DFT results

Formula	Space group	Method	Remark	ΔEf [eV per atom]	experiment
SnCa3Sr3S8	R-3m, rhombohedral	rev-vdW-DF2	-	-1.96	-
Bi2Mg2Sr	I4/mmm, tetragonal	r²SCAN	-	-0.66	-
HgZn3Ba4As4	P1, triclinic	r²SCAN+D3(BJ)-ATM	-	-0.91	-
AlCuSc2	Amm2, orthorhombic	r²SCAN	-	-0.34	-
In2CuCl4	C2/m, monoclinic	HSE06	doubtful: it includes the strain energy of another functional's geometry	-0.79	-
Cd3GeN	Pm-3m	MS2	-	0.55	-
Sr2Ir3Cu	R-3m	LDA	doubtful: it includes the strain energy of another functional's geometry	-0.18	-
Al2CuAuSe4	I-4, tetragonal	PBEsol	-	-0.52	-
CoFI	P21/m, monoclinic	rVV10	-	-1.04	-
Nb2Zr2CN3	P4mm, tetragonal	BLYP	doubtful: it includes the strain energy of another functional's geometry	-1.21	-
HfSnSi2O8	C2/m, monoclinic	r²SCAN	-	-2.74	-
SnCdAg2Te4	I-42m, tetragonal	SCAN+rVV10	-	-0.17	-
Sc4CO	P2/m	LDA	doubtful: it includes the strain energy of another functional's geometry	-1.38	-
BiNiSe	Pmn21, orthorhombic	rVV10	-	-0.21	-
MgPt2Al	P4/mmm	HSE06	doubtful: it includes the strain energy of another functional's geometry	-1.10	-
Sn2GeS5Se	P3m1, trigonal	r²SCAN+rVV10	-	-0.45	-
CdSrC2N4	Cmcm, orthorhombic	r²SCAN	-	-0.50	-
In2CdZr	P4/mmm, tetragonal	TM	-	-0.34	-
Al2BAs2Sb	Imm2, orthorhombic	PBEsol	-	-0.10	-
In3Ga	Pm-3m	r²SCAN	-	0.08	-
In3AsSb2	I-4m2, tetragonal	OFR2	-	-0.21	-
NiAl (nickel monoaluminide)	P213, cubic	rSCAN	doubtful: it includes the strain energy of another functional's geometry	-0.65	NiAl (β, Pm-3m): formation enthalpy -118.5 kJ/mol
SrSnSeO6	P312	HSE06	-	-1.56	-
GaAl3GeSb2Te	Cm, monoclinic	MACE-MPA-0 (machine-learned potential)	-	-0.16	-
YTiHfIr2	I-4m2	r²SCAN	-	-0.88	-
HgAu2SiTe4	I-42m, tetragonal	PET-MAD-S 1.6 (machine-learned potential)	-	-0.06	-
Ti4V	I4/m	RPA@r²SCAN	-	0.11	-
Rb3P (trirubidium phosphide)	P63/mmc, hexagonal	PBEsol	-	-0.17	-
ε-Fe2N-type vanadium hemicarbide	-	r²SCAN	-	-0.60	V2C (β, hexagonal, P63/mmc): formation enthalpy -147.4 kJ/mol, or -0.5092 eV/atom (298 K)
Mg2CdS2Se	Imm2, orthorhombic	PBEsol	-	-1.11	-
Ga2AlN2As	P3m1	MACE-MPA-0 (machine-learned potential)	-	-0.46	-
CoBiTe	Pmn21	r²SCAN	-	-0.05	-